DFT results

## Ca-Mg-Ni compound Ca₃MgNi₂ (C2/m), (100) facet, top layer Ca, then Ca and Ca
r²SCAN+rVV10 results
average surface stress (f_xx + f_yy)/2 (positive in tension): -0.1 N/m